Computed values

r2SCAN+rVV10 predicts that P21/c-phase ZrO₂ with 6.25% of cation sites La, 6.25% of cation sites Gd and 3.12% of O sites vacant to compensate charge (no applied stress, one SQS realization with cell contents Zr₂₈La₂Gd₂O₆₂) has a mean static k value at fixed strain of 20.7, a smallest principal static relative permittivity, strain-clamped of 17.6, an intermediate principal clamped static permittivity ε^S of 21.3 and a highest principal component of the static clamped-strain permittivity of 23.1.